Computed values

* Yb2GaAsO6 (C2/m): DFT-r2SCAN resistivity–mean free path product along the worst axis 39.2 ×10⁻¹⁶ Ω m²